{"formula": "α-Ga₂O₃ (R-3c) with Mo at 6.25% of the Ga positions and a dopant density of 2.6 × 10²¹ /cm³", "case": "periodic dopants in the neutral charge state, lattice vectors of the r2SCAN-relaxed undoped host, spin-orbit effects omitted", "xc": "r2SCAN", "remark": "not checked against measurements", "calculated mean energy of the majority-spin Mo d level in the gap (above the valence band edge) [eV]": 2.82, "calculated bottom of the majority-spin Mo d level in the gap (above the valence band edge) [eV]": 2.76, "calculated top of the majority-spin Mo d level in the gap (above the valence band edge) [eV]": 2.95, "filling of the majority-spin Mo d level in the gap [%]": 100, "share on Mo of the majority-spin Mo d level in the gap [%]": 79}